Q: What does HSE06 on r2SCAN geometries give for an O atom (bonded to 1 In and 2 Ga; to 2 In and 2 Ga without the defect; 3.76 Å from the defect) at an O vacancy (charge +2; the missing O was bonded to 1 In and 2 Ga; nearest metals In at 2.0 Å, Ga at 2.3 Å, Ga at 2.5 Å, Ga at 3.5 Å and Ga at 3.7 Å) in amorphous In-Ga-Zn oxide (In:Ga:Zn = 2:3:1) (remark: such values missed their lab check; a learned potential made the glass; includes a lasting rearrangement of the glass)?
A: The quadrupole coupling C_Q of ¹⁷O is 4.49 MHz.

Task: estimate the HSE06 on r2SCAN geometries result for an O atom (bonded to 3 In and 1 Zn at 2.00 to 2.55 Å) in amorphous In-Zn oxide (In:Zn = 2:1) (defect-free, quenched sample 7) (remark: such values missed their lab check; a learned potential made the glass).
Answer: quadrupole coupling C_Q of ¹⁷O 2.87 MHz

Q: What does r2SCAN give for an O atom (bonded to 1 In and 2 Ga; 2.52 Å from the defect) at interstitial H (charge -1; as H on metal; nearest metals Ga at 1.7 Å, Ga at 1.9 Å, In at 3.3 Å, Ga at 3.4 Å and Ga at 3.4 Å) in amorphous In-Ga oxide (In:Ga = 1:2) (remark: such values missed their lab check; a learned potential made the glass; usually not the lowest form at this charge)?
A: The quadrupole coupling C_Q of ¹⁷O is 5.82 MHz and the field-gradient asymmetry η is 0.21.

Task: estimate the HSE06 on r2SCAN geometries result for an O atom (bonded to 2 Ga and 1 Zn; 2.98 Å from the defect) at an O vacancy holding one H (charge +1; as H on metal; the missing O was bonded to 3 Ga; nearest metals Ga at 1.8 Å, Ga at 2.3 Å, Ga at 3.1 Å, Zn at 3.1 Å and Ga at 3.5 Å) in amorphous gallium-zinc oxide (5:1 Ga:Zn) (remark: such values missed their lab check; a learned potential made the glass).
Answer: quadrupole coupling C_Q of ¹⁷O 6.09 MHz

Task: estimate the r2SCAN result for an O atom (bonded to 2 Ga and 1 Zn; 2.71 Å from the defect) at interstitial H (charge -1; as H on metal; nearest metals Ga at 1.6 Å, Zn at 2.6 Å, Ga at 2.8 Å, Zn at 2.9 Å and In at 3.0 Å) in amorphous In-Ga-Zn-O (In:Ga:Zn = 1:2:1) (remark: such values missed their lab check; a learned potential made the glass; usually not the lowest form at this charge; includes a lasting rearrangement of the glass).
Answer: quadrupole coupling C_Q of ¹⁷O 4.78 MHz and field-gradient asymmetry η 0.14

Q: What does r2SCAN give for an O atom (bonded to 3 In and 1 Zn at 2.11 to 2.21 Å) in amorphous In-Ga-Zn oxide (In:Ga:Zn = 4:1:1) (defect-free, quenched sample 7) (remark: such values missed their lab check; a learned potential made the glass)?
A: The quadrupole coupling C_Q of ¹⁷O is 2.58 MHz and the field-gradient asymmetry η is 0.82.

Task: estimate the HSE06 on r2SCAN geometries result for an O atom (bonded to 2 In and 2 Ga at 1.89 to 2.55 Å) in amorphous In-Ga-Zn-O (In:Ga:Zn = 1:4:1) (defect-free, melt-quenched sample 3) (remark: such values missed their lab check; a learned potential made the glass).
Answer: quadrupole coupling C_Q of ¹⁷O -3.31 MHz

Task: estimate the r2SCAN result for an O atom (bonded to 3 In and 1 Zn at 1.99 to 2.37 Å) in amorphous In-Ga-Zn oxide (In:Ga:Zn = 2:1:3) (defect-free, quenched sample 3) (remark: such values missed their lab check; a learned potential made the glass).
Answer: quadrupole coupling C_Q of ¹⁷O 2.19 MHz and field-gradient asymmetry η 0.06

Q: What does LAK on r2SCAN geometries give for an O atom (bonded to 1 In, 1 Ga and 1 Zn; to 2 In and 1 Ga without the defect; 3.66 Å from the defect) at interstitial H (charge -1; as a hydroxyl; nearest metals Ga at 2.3 Å, Ga at 2.6 Å, Zn at 2.6 Å, Ga at 2.7 Å and In at 2.9 Å) in amorphous In-Ga-Zn-O (In:Ga:Zn = 3:2:1) (remark: such values missed their lab check; a learned potential made the glass; it may ionize in a larger cell; metals trap two of the electrons, and in HSE06 such forms are almost never as stable as charge +1)?
A: The quadrupole coupling C_Q of ¹⁷O is 3.74 MHz.

Q: What does HSE06 on r2SCAN geometries give for an O atom (bonded to 4 Zn; 2.57 Å from the defect) at an O vacancy holding two H (charge +2; as one H on metal and a hydroxyl; the missing O was bonded to 4 Zn; nearest metals Zn at 1.9 Å, Zn at 1.9 Å, Zn at 2.3 Å, Zn at 2.9 Å and Zn at 3.1 Å) in amorphous gallium-zinc oxide (1:5 Ga:Zn) (remark: such values missed their lab check; a learned potential made the glass)?
A: The quadrupole coupling C_Q of ¹⁷O is 2.96 MHz.

Q: What does HSE06 on r2SCAN geometries give for an O atom (bonded to 1 In, 1 Ga and 1 Zn; 2.75 Å from the defect) at an O vacancy (charge +2; the missing O was bonded to 1 Ga and 3 Zn; nearest metals Zn at 2.2 Å, Zn at 2.3 Å, Zn at 2.3 Å, Ga at 2.7 Å and Zn at 3.2 Å) in amorphous In-Ga-Zn-O (In:Ga:Zn = 1:1:2) (remark: such values missed their lab check; a learned potential made the glass)?
A: The quadrupole coupling C_Q of ¹⁷O is 3.41 MHz.

Q: What does HSE06 on r2SCAN geometries give for an O atom (bonded to 3 In and 1 Ga; 2.89 Å from the defect) at an O vacancy with one H 4.4 Å away (charge +1; as H on metal; the missing O was bonded to 1 In and 2 Ga; the metals nearest to the vacant site are Ga at 2.1 Å, Ga at 2.5 Å, In at 2.7 Å, In at 3.1 Å and Ga at 3.2 Å) in amorphous indium-gallium oxide (2:1 In:Ga) (remark: such values missed their lab check; a learned potential made the glass)?
A: The quadrupole coupling C_Q of ¹⁷O is 3.49 MHz.

Q: What does r2SCAN give for an O atom (bonded to 1 In and 2 Ga; 2.45 Å from the defect) at interstitial H (charge +1; as a hydroxyl; nearest metals Ga at 2.4 Å, Ga at 2.6 Å, Ga at 2.7 Å, In at 2.8 Å and In at 2.9 Å) in amorphous indium-gallium oxide (1:5 In:Ga) (remark: such values missed their lab check; a learned potential made the glass)?
A: The quadrupole coupling C_Q of ¹⁷O is 5.31 MHz and the field-gradient asymmetry η is 0.44.

Task: estimate the HSE06 on r2SCAN geometries result for an O atom (neighbours Zn at 1.97 Å (which has 3 O), Zn at 2.13 Å (5 O), Zn at 2.13 Å (4 O), In at 2.17 Å (6 O), Zn at 2.50 Å (5 O); 2.51 Å from the defect) at an O vacancy with one H 2.3 Å away (charge -1; as H on metal; the missing O was bonded to 1 In and 3 Zn; the metals nearest to the vacant site are In at 1.5 Å, Zn at 1.7 Å, Zn at 1.9 Å, Zn at 2.4 Å and Zn at 3.4 Å) in amorphous indium-zinc oxide (1:1 In:Zn) (remark: such values missed their lab check; a learned potential made the glass; it may ionize in a larger cell; metals trap two of the electrons, and in HSE06 such forms are almost never as stable as charge +1).
Answer: quadrupole coupling C_Q of ¹⁷O -2.49 MHz and field-gradient asymmetry η 0.85

Task: estimate the r2SCAN result for an O atom (bonded to 1 In and 2 Ga at 1.83 to 2.31 Å) in amorphous indium-gallium oxide (1:1 In:Ga) (defect-free, melt-quenched sample 8) (remark: such values missed their lab check; a learned potential made the glass).
Answer: quadrupole coupling C_Q of ¹⁷O 4.05 MHz and field-gradient asymmetry η 0.39

Q: What does HSE06 on r2SCAN geometries give for an O atom (bonded to 2 Ga and 2 Zn at 1.88 to 2.22 Å) in amorphous gallium-zinc oxide (1:1 Ga:Zn) (defect-free, melt-quenched sample 4) (remark: such values missed their lab check; a learned potential made the glass)?
A: The quadrupole coupling C_Q of ¹⁷O is -3.28 MHz.

Task: estimate the LAK on r2SCAN geometries result for an O atom (bonded to 1 Ga and 3 Zn; 3.98 Å from the defect) at interstitial H (charge -1; as a hydroxyl; nearest metals Ga at 2.3 Å, Ga at 2.5 Å, Ga at 2.5 Å, Zn at 3.0 Å and Zn at 3.5 Å) in amorphous gallium-zinc oxide (1:2 Ga:Zn) (remark: such values missed their lab check; a learned potential made the glass; metals trap two of the electrons, and in HSE06 such forms are almost never as stable as charge +1).
Answer: quadrupole coupling C_Q of ¹⁷O 3.06 MHz

Q: What does r2SCAN give for an O atom (bonded to 2 In and 2 Zn; 2.44 Å from the defect) at an O vacancy holding one H (charge +1; as H on metal; the missing O was bonded to 2 In and 2 Zn; nearest metals Zn at 1.9 Å, In at 2.0 Å, Zn at 2.3 Å, In at 2.4 Å and Zn at 3.3 Å) in amorphous indium-zinc oxide (1:2 In:Zn) (remark: such values missed their lab check; a learned potential made the glass)?
A: The quadrupole coupling C_Q of ¹⁷O is -1.59 MHz and the field-gradient asymmetry η is 0.89.

Task: estimate the r2SCAN result for an O atom (bonded to 1 Ga and 3 Zn at 1.87 to 2.19 Å) in amorphous In-Ga-Zn-O (In:Ga:Zn = 1:3:2) (defect-free, melt-quenched sample 8) (remark: such values missed their lab check; a learned potential made the glass).
Answer: quadrupole coupling C_Q of ¹⁷O -3.08 MHz and field-gradient asymmetry η 0.61

Q: What does r2SCAN give for an O atom (bonded to 3 In; 3.06 Å from the defect) at an O vacancy holding one H (charge +1; as H on metal; the missing O was bonded to 3 In and 1 Zn; nearest metals In at 2.1 Å, In at 2.2 Å, In at 2.6 Å, Zn at 3.3 Å and In at 3.4 Å) in amorphous indium-zinc oxide (5:1 In:Zn) (remark: such values missed their lab check; a learned potential made the glass)?
A: The quadrupole coupling C_Q of ¹⁷O is 5.39 MHz and the field-gradient asymmetry η is 0.33.

Q: What does LAK on r2SCAN geometries give for an O atom (bonded to 3 Ga; 3.14 Å from the defect) at an O vacancy (charge 0; the missing O was bonded to 2 Ga and 2 Zn; nearest metals Ga at 1.6 Å, Ga at 1.8 Å, Zn at 2.5 Å, Zn at 2.6 Å and Zn at 2.8 Å) in amorphous gallium-zinc oxide (2:1 Ga:Zn) (remark: such values missed their lab check; a learned potential made the glass)?
A: The quadrupole coupling C_Q of ¹⁷O is 4.71 MHz.

Task: estimate the LAK on r2SCAN geometries result for an O atom (bonded to 3 In and 1 Zn; 2.71 Å from the defect) at an O vacancy (charge +2; the missing O was bonded to 3 In and 1 Zn; nearest metals In at 2.2 Å, In at 2.4 Å, Zn at 2.7 Å, In at 2.7 Å and Zn at 2.9 Å) in amorphous In-Ga-Zn-O (In:Ga:Zn = 3:1:1) (remark: such values missed their lab check; a learned potential made the glass).
Answer: quadrupole coupling C_Q of ¹⁷O 3.12 MHz

Task: estimate the LAK on r2SCAN geometries result for an O atom (bonded to 1 In and 3 Zn; 3.83 Å from the defect) at an O vacancy (charge +2; the missing O was bonded to 2 In and 2 Zn; nearest metals Zn at 2.0 Å, In at 2.4 Å, Zn at 2.6 Å, In at 2.9 Å and Zn at 3.3 Å) in amorphous indium-zinc oxide (1:5 In:Zn) (remark: such values missed their lab check; a learned potential made the glass).
Answer: quadrupole coupling C_Q of ¹⁷O -2.20 MHz

Task: estimate the HSE06 on r2SCAN geometries result for an O atom (bonded to 3 Ga at 1.85 to 1.89 Å) (the lower in coupling of 2 such) in amorphous Ga2O3 (defect-free, melt-quenched sample 7) (remark: such values missed their lab check; a learned potential made the glass).
Answer: quadrupole coupling C_Q of ¹⁷O 5.74 MHz

Q: What does HSE06 on r2SCAN geometries give for an O atom (bonded to 3 In and 1 Ga; 2.90 Å from the defect) at an O vacancy holding two H (charge 0; as two H on metals; the missing O was bonded to 4 In; nearest metals In at 2.2 Å, In at 2.2 Å, In at 2.2 Å, In at 2.4 Å and In at 3.7 Å) in amorphous indium-gallium oxide (3:1 In:Ga) (remark: such values missed their lab check; a learned potential made the glass)?
A: The quadrupole coupling C_Q of ¹⁷O is -1.81 MHz.

Task: estimate the r2SCAN result for an O atom (bonded to 1 In and 3 Zn; 3.61 Å from the defect) at an O vacancy (charge 0; the missing O was bonded to 1 Ga and 3 Zn; nearest metals Ga at 1.4 Å, Zn at 1.7 Å, Zn at 1.8 Å, Zn at 2.5 Å and Zn at 3.5 Å) in amorphous In-Ga-Zn-O (In:Ga:Zn = 1:3:6) (remark: such values missed their lab check; a learned potential made the glass).
Answer: quadrupole coupling C_Q of ¹⁷O -2.74 MHz and field-gradient asymmetry η 0.35

Task: estimate the LAK on r2SCAN geometries result for an O atom (bonded to 1 Ga and 3 Zn; 2.44 Å from the defect) at an O vacancy with one H 3.5 Å away (charge -1; as H on metal; the missing O was bonded to 3 In and 1 Zn; the metals nearest to the vacant site are Zn at 1.5 Å, Zn at 1.7 Å, Zn at 1.8 Å, Zn at 2.4 Å and Zn at 3.2 Å) in amorphous InGaZnO4 (remark: such values missed their lab check; a learned potential made the glass; metals trap two of the electrons, and in HSE06 such forms are almost never as stable as charge +1; includes a lasting rearrangement of the glass).
Answer: quadrupole coupling C_Q of ¹⁷O 3.23 MHz